Computed values

Calculations on the Al-B pair (Al_Si–B_Si) in c-silicon (charge -1, spin 1/2, about C3v symmetry, nucleus: Si with 3 Si at 2.34 to 2.37 Å and 1 Al at 2.46 Å, 3.99 Å from the atom with the most spin, mean of 3 alike) with HSE (remark: probably depends on the cell's size; the isotropic part lacks core polarization) yield an A_iso(²⁹Si) of -3.14 MHz and a b(²⁹Si) (A∥ = a + 2b) of -2.53 MHz.
Calculations on the Al-N pair (Al_Si–N_O) in α-quartz silica (charge +1, spin 1/2, about C1 symmetry, nucleus: Si with 4 O at 1.58 to 1.73 Å, 2.84 Å from the atom with the most spin) with DD-PBE0 on HSE06 geometries (remark: the isotropic part lacks core polarization) yield an A_iso(²⁹Si) of 9.29 MHz and a b(²⁹Si) (A∥ = a + 2b) of -0.46 MHz.
With r2SCAN on HSE06 geometries, we obtain for an interstitial Fe atom (Fe_i) in beta-silicon nitride (charge +2, spin 2, about Ci symmetry, nucleus: Si with 4 N at 1.70 to 1.77 Å, 2.83 Å from the atom with the most spin, mean of 2 alike, the higher in isotropic coupling's size of 2 such) (remark: the isotropic part lacks core polarization) an A_iso(²⁹Si) of 0.00 MHz and a b(²⁹Si) (A∥ = a + 2b) of -0.61 MHz.
Calculations on As on Si's site next to a vacancy of C in 4H-SiC (P63mc) (4H polytype, charge 0, spin 1/2, on the hexagonal site of Si and the quasi-cubic site of C, about Cs symmetry, nucleus: Si with 4 C at 1.88 to 1.90 Å, 3.06 Å from the atom with the most spin, mean of 2 alike) with HSE (remark: the isotropic part lacks core polarization) yield an A_iso(²⁹Si) of -28.2 MHz and a b(²⁹Si) (A∥ = a + 2b) of -2.84 MHz.